Calculated properties

| Compound | Symmetry | Method | Result |
|---|---|---|---|
| Ba2Pt6GeB | R-3m | DFT-r2SCAN | n(Ge 4p) per atom summed over filled states 3.0; centroid of the occupied Ge 4p PDOS (EF = 0) -3.96 eV; n(B 2p) per atom summed over filled states 2.8; centroid of the occupied B 2p PDOS (EF = 0) -4.58 eV |
| CoCl2·6H2O | C2/m | r2SCAN+U+rVV10 | n(Co 3d) per atom summed over filled states 7.2; normalized first moment of the occupied Co 3d projected density of states about the VBM -2.06 eV; n(O 2p) per atom summed over filled states 5.0; normalized first moment of the occupied O 2p projected density of states about the VBM -4.54 eV; n(H 1s) per atom summed over filled states 0.4; normalized first moment of the occupied H 1s projected density of states about the VBM -7.33 eV |
| Ca2Au4InGe3 | P-4m2 | DFT-r2SCAN | n(Au 5d) per atom summed over filled states 9.6; centroid of the occupied Au 5d PDOS (EF = 0) -5.14 eV; n(In 5s) per atom summed over filled states 1.3; centroid of the occupied In 5s PDOS (EF = 0) -5.74 eV; n(In 5p) per atom summed over filled states 2.3; centroid of the occupied In 5p PDOS (EF = 0) -3.62 eV |
| Ba2InF7 | P21/c | DFT-r2SCAN | n(Ba 5p) per atom summed over filled states 5.9; normalized first moment of the occupied Ba 5p projected density of states about the VBM -8.15 eV; n(In 5s) per atom summed over filled states 0.4; normalized first moment of the occupied In 5s projected density of states about the VBM -3.73 eV; n(In 5p) per atom summed over filled states 0.5; normalized first moment of the occupied In 5p projected density of states about the VBM -2.28 eV |
| Ag3Ga2Al | Pmmn | DFT-r2SCAN | n(Al 3p) per atom summed over filled states 2.2; centroid of the occupied Al 3p PDOS (EF = 0) -4.26 eV |
| MgZn2TeO6 | C2/c | DFT-r2SCAN | n(Zn 3d) per atom summed over filled states 9.9; normalized first moment of the occupied Zn 3d projected density of states about the VBM -4.19 eV; n(Te 5s) per atom summed over filled states 0.7; normalized first moment of the occupied Te 5s projected density of states about the VBM -9.50 eV; n(Te 5p) per atom summed over filled states 1.2; normalized first moment of the occupied Te 5p projected density of states about the VBM -5.34 eV |
| Ca2Pt2Al | C2/c | DFT-r2SCAN | n(Pt 5d) per atom summed over filled states 9.3; centroid of the occupied Pt 5d PDOS (EF = 0) -3.46 eV; n(Al 3p) per atom summed over filled states 2.6; centroid of the occupied Al 3p PDOS (EF = 0) -2.90 eV |
| K3LiPu2S6 | C2/m | r2SCAN+rVV10 | n(K 3p) per atom summed over filled states 6.0; normalized first moment of the occupied K 3p projected density of states about the VBM -13.21 eV; n(Pu 6d) per atom summed over filled states 2.4; n(Pu 5f) per atom summed over filled states 5.0; normalized first moment of the occupied Pu 5f projected density of states about the VBM -1.32 eV; n(S 3p) per atom summed over filled states 4.7 |